- KInSe2 [I-42d]: DFT (PBEsol) average electron effective mass 0.24 mₑ
- tetragonal Al2BaO6Sn [P4/mmm, tetragonal]: SevenNet-0 (machine-learned potential) (remark: without LO-TO splitting) highest optical phonon frequency at Γ 775 cm⁻¹